## R-3m PtCoO2(01-12) on I41/amd YPO4(100)
r2SCAN+rVV10 results
d$_{min}$ (film–substrate): 1.92 angstrom
interface dipole Δ: -0.232 eV

## F-43m ZnTe(100) on Fd-3m Si(100)
r2SCAN+rVV10 results
d$_{min}$ (film–substrate): 2.32 angstrom
interface dipole Δ: -0.671 eV

## rhombohedral CaPdF$_6$(12-32) with a Fe2P-type Pd$_2$Si(10-10) overlayer
r2SCAN+rVV10 results
d$_{min}$ (film–substrate): 1.61 angstrom
interface dipole Δ: -1.97 eV

## tetragonal BaMoO$_4$(001) with a face-centered cubic Au(100) overlayer
r2SCAN+rVV10 results
d$_{min}$ (film–substrate): 2.56 angstrom
interface dipole Δ: 0.796 eV

## γ-Sr$_2$GeSe$_4$(100) with a B32 LiGa(110) overlayer
r2SCAN+rVV10 results
d$_{min}$ (film–substrate): 2.46 angstrom
interface dipole Δ: 0.826 eV

## Fm-3m Pt(111) on Pm-3m YbPd(111)
r2SCAN+rVV10 results
d$_{min}$ (film–substrate): 2.71 angstrom

## orthorhombic Al$_4$CO$_4$(010) with an orthorhombic Cu$_2$GeTe$_3$(121) overlayer
r2SCAN+rVV10 results
d$_{min}$ (film–substrate): 1.93 angstrom
interface dipole Δ: -1.31 eV

## cubic Rb$_2$S(111) with a hexagonal C(0001) overlayer
r2SCAN+rVV10 results
d$_{min}$ (film–substrate): 3.23 angstrom
interface dipole Δ: 1.56 eV

## trigonal SiO$_2$(01-11) with a cubic YPt$_3$(110) overlayer
r2SCAN+rVV10 results
d$_{min}$ (film–substrate): 2.19 angstrom

## Fm-3m Ni(110) on Pm-3m CsCl(110)
r2SCAN+rVV10 results
d$_{min}$ (film–substrate): 2.56 angstrom
interface dipole Δ: 2.82 eV

## trigonal MgAl$_2$C$_2$(0001) with a tetragonal Nb$_4$O$_5$(201) overlayer
r2SCAN+rVV10 results
d$_{min}$ (film–substrate): 1.77 angstrom
interface dipole Δ: 0.366 eV

## orthorhombic ZnSb(001) with an orthorhombic Y$_4$C$_5$(010) overlayer
r2SCAN+rVV10 results
d$_{min}$ (film–substrate): 2.03 angstrom